{"formula": "ZnTe", "sg": "F-43m", "case": "Si on Zn's site, neutral, Si relaxed off the site, like an interstitial beside a vacancy, 1e20 defects/cm³", "xc": "r²SCAN + T-matrix and Boltzmann transport", "remark": "this method missed its lab check", "mean phonon relaxation rate due to defect scattering at 0.5 THz [ns⁻¹]": 0.20, "mean phonon relaxation rate due to defect scattering at 1 THz [ns⁻¹]": 6.7, "mean phonon relaxation rate due to defect scattering at 1.5 THz [ns⁻¹]": 54, "mean phonon relaxation rate due to defect scattering at 2 THz [ns⁻¹]": 60}